Calculated properties

crystal, case, theory, remark, "Mo 3d5/2 core-level binding energy (CLBE, Fermi-level reference, aligned to one measured peak) [eV]", Mo 3d5/2 BE shift from the substrate signal [eV]
Mo(110)-(2×1) with 0.5 ML of O in threefold hollow sites, "surface Mo atom (bonded to O and 10 Mo, and to S of the adsorbate; 1.1 Å below the adsorbate-free surface's top heavy atom) beside reacted HexSH (split into C6H13S (on Mo) and H (on Mo)), adsorption density 0.89 nm⁻²", PBEsol ΔSCF on r²SCAN+rVV10 geometries, "its lab check passed, but had no case like this; other products may be lower", 228.06, 0.16